DFT results

r²SCAN gives AuAgIn (P4/nmm, No. 129) a density of states within about 0.2 eV of the Fermi level of 0.317 states/eV per atom, a Drude plasma energy (mean over directions) of 8.176 eV, a Drude plasma energy (in the basal plane) of 8.813 eV, a Drude plasma energy (along c) of 6.723 eV, a resistivity times mean free path, ρλ (mean over directions) of 9.392 10⁻¹⁶ Ω m² and a resistivity times mean free path, ρλ (in the basal plane) of 8.081 10⁻¹⁶ Ω m². PBEsol predicts that YCo2P2 (I4/mmm, No. 139) ((100) in-plane biaxial strain of -0.8%) has a density of states within about 0.2 eV of the Fermi level of 0.478 states/eV per atom, a spin polarisation near the Fermi level of 0.26 %, a largest spin moment on one atom of 0.584 μB, an energy relative to the unstrained cell of 1.906 meV/atom and a mean in-plane stress, positive in tension of -2.917 GPa. rVV10 predicts that Nb2CdCl6 (C2/m, No. 12) has a density of states within about 0.2 eV of the Fermi level of 0.337 states/eV per atom. r²SCAN gives NbIrCo2 (P4/mmm, No. 123) ((110) in-plane biaxial strain of +0.8%) a density of states within about 0.2 eV of the Fermi level of 0.637 states/eV per atom, a mean Fermi velocity of 3.605 10⁵ m/s, a Drude plasma energy (mean over directions) of 4.632 eV, a resistivity times mean free path, ρλ (mean over directions) of 10.96 10⁻¹⁶ Ω m², an energy relative to the unstrained cell of 2.849 meV/atom and a mean in-plane stress, positive in tension of 4.424 GPa. PBEsol+SOC gives SrAuGe (P-6m2, No. 187) a density of states within about 0.2 eV of the Fermi level of 0.440 states/eV per atom. HSE06 predicts that TaNbMo2 (F-43m, No. 216) has a density of states within about 0.2 eV of the Fermi level of 0.668 states/eV per atom and a mean Fermi velocity of 7.116 10⁵ m/s. rVV10 gives CuAg4In3 (P-6m2, No. 187) (with the lattice vectors of AuAg4In3) (remark: doubtful) a density of states within about 0.2 eV of the Fermi level of 0.398 states/eV per atom. PBEsol+SOC gives Gd3ScO (Pm-3m, No. 221) ((001) in-plane biaxial strain of +1.2%) (remark: not the ground state) a density of states within about 0.2 eV of the Fermi level of 1.091 states/eV per atom, a largest spin moment on one atom of 6.821 μB and a largest orbital moment on one atom, in size of 0.054 μB.